First-principles data

Compound  Symmetry  System  Functional  Result
MoAl5  P6322  Bi substituting for Mo, 1 in 8  r2SCAN  electronic density of states near the Fermi level (within about 0.4 eV) 0.299 states/eV per atom
Fe2ZnAl  P4/mmm  Ga substituting for Al, 1 in 8  HSE12s  electronic density of states near the Fermi level (within about 0.4 eV) 0.262 states/eV per atom; degree of spin polarisation around E_F -32.82 %; M_tot per cell 45.85 μ_B; largest local magnetic moment (spin contribution) 3.180 μ_B